Formula	Case	Method	Remark	Hf 4f7/2 core-level binding energy (CLBE, from the surface's pre-adsorption vacuum level, aligned to one measured peak) [eV]
F-terminated m-HfO2(-111) (18.3 F nm⁻²)	surface Hf atom (bonded to 3 O and 4 F, and to F of the adsorbate; 2.1 Å below the adsorbate-free surface's top heavy atom) beside intact adsorbed BF3, adsorbed at an areal density of 0.76/nm²	HSE06 ΔSCF on r²SCAN+rVV10 geometries	its lab check passed, but had no case like this; the surface is metastable, as it has a lower form; its calibration, in a metal, may not carry over; a bond of the surface opens; less sure for a transition metal in a compound	25.05